Formula, Symmetry, Theory, Elastic modulus c44 [GPa], Elastic modulus c55 [GPa], Elastic modulus c66 [GPa], Elastic modulus c15 [GPa], Elastic modulus c25 [GPa], Elastic modulus c35 [GPa]
ordered VGa₀.₂₅Al₀.₇₅, "C2/m, #12", r2SCAN meta-GGA, 130, 67.0, 153, 24.2, 17.1, 4.3
C3H5KO4, P21/c, r2SCAN+rVV10, 11.7, 10.3, 12.0, -8.4, -3.3, -5.2